Formula  Space group  Functional  Result
AlB8Nb2Ta  #191  r2SCAN  elastic constant C11 588 GPa; elastic constant C12 66.0 GPa; elastic constant C13 158 GPa; elastic constant C33 402 GPa; elastic constant C44 123 GPa
CdNa4O6U  #12  r2SCAN + SOC  valence-band spin splitting Δv 0.00 meV; valence-band spin-splitting constant 0.00 eV Å; SOC-induced conduction-band spin splitting 0.00 meV; conduction-band spin-splitting coefficient α 0.00 eV Å
Au3In8La3  #12  r2SCAN  NN Au–In separation 2.72 Å; smallest indium–indium separation d_min 2.96 Å; NN La–In separation 3.32 Å
potassium europium double molybdate  #2  r2SCAN  effective mass of holes at 3° to the a-axis 4.6 mₑ; effective mass of holes at 8° to the ac-plane normal 14 mₑ; mh at 4° to the (001) plane normal 36 mₑ
P2Sr4Te  #227  r2SCAN+rVV10  electric field gradient (EFG) Vzz at tellurium nuclei 0.00 ×10²¹ V/m²
La2Pt6SnB  R-3m  r2SCAN  CIE 1976 lightness 79; CIELAB red-green coordinate a* 0.00; b* value 9; chroma C* 9
Ag2CeLaO2Te2  #99  HSE06  theoretical minimum direct band gap 2.37 eV
C14H14Br2N6O  #2  r2SCAN+rVV10 shifted to the HSE06 gap  n (λ = 589 nm, E at 17° to a) 1.54; refractive index for 589 nm light polarised at an angle of 43° to the b-axis 1.93; principal refractive index at 589 nm (axis inclined 25° to c) 2.08
C19H15N3O3  #2  r2SCAN+rVV10  electron mass 16° off the [1−10] direction 4.0 mₑ; electron mass 13° off the [110] direction 6.3 mₑ
NbO6TaV  #163  HSE06  max abs(m) in V atomic spheres 2.05 μ_B
Li3NpPb2Se6  #12  r2SCAN+rVV10  DOS at the Fermi level (SOC included) 0.31 per eV per atom
CaGe6Ru4  #121  r2SCAN  per-atom electron population of the occupied Ru(4d) states 7.5; occupied Ru 4d band centre relative to EF -2.28 eV; per-atom electron population of the occupied Ge(4s) states 1.5; occupied Ge 4s band centre relative to EF -8.30 eV; per-atom electron population of the occupied Ge(4p) states 2.6; occupied Ge 4p band centre relative to EF -2.91 eV
MgGeP  P-3m1  r2SCAN  opaque-surface solar absorptance α_sol 68 %; T_vis of a 10 nm film 61 %; width of the energy range where the principal components of Re ε differ in sign 0.00 eV; mean interband ε″ (800–2500 nm) 5.5
Pt6TiZr  #194  r2SCAN  smallest platinum–platinum separation d_min 2.75 Å; NN Ti–Pt separation 2.81 Å; NN Zr–Pt separation 2.81 Å
MgInSn2Se5  Cmc21  r2SCAN+rVV10  worst-axis resistivity scaling figure of merit ρ0 × λ 525 ×10⁻¹⁶ Ω m²
IrNi2Zn4  #139  r2SCAN  Zn quadrupolar coupling magnitude 25.8 MHz; highest Zn NQR frequency 6.82 MHz
AlCu2S4Sr  #121  r2SCAN  Cu quadrupolar coupling magnitude 8.58 MHz; highest Cu NQR frequency 4.29 MHz; electric field gradient (EFG) Vzz at aluminum nuclei -0.23 ×10²¹ V/m²; Al quadrupolar asymmetry parameter ηQ 0.00; Al quadrupolar coupling magnitude 0.798 MHz; highest Al NQR frequency 0.239 MHz
C2H6O6Zn  #14  r2SCAN+rVV10  per-atom electron population of the occupied O(2p) states 4.9; O 2p-band center vs. VBM (occupied states) -3.55 eV
Au2La4Pt5  #10  r2SCAN  reflectance at 450 nm 41 %; reflectance at 550 nm 39 %; reflectance at 633 nm 40 %; reflectance at 650 nm 42 %
YPt6Ga4  P-6m2  r2SCAN  CIE 1976 lightness 78; CIELAB red-green coordinate a* 1; b* value 4; chroma C* 4
Tl3CoCl6  Cmc21  r2SCAN+U+rVV10  DOS at the Fermi level (SOC included) 0.46 per eV per atom
MoO5P  #85  r2SCAN+U+rVV10 shifted to the HSE06 gap  static refractive index n(0) 2.05; electronic part of the relative permittivity (εel) 4.19; refractive index at a wavelength of 589 nm 2.12; birefringence in the long-wavelength limit 0.127; birefringence Δn at 589 nm 0.118; Abbe number Vd 14
dicobalt germanide  #129  r2SCAN  volume 12.2 Å^3/atom
Ba2CuO6Te  #139  r2SCAN  modulus of rigidity 65.1 GPa; Young's modulus 165 GPa; ν 0.27; density 6.85 g cm⁻³; bulk modulus of elasticity 112 GPa; universal anisotropy index A^U 0.67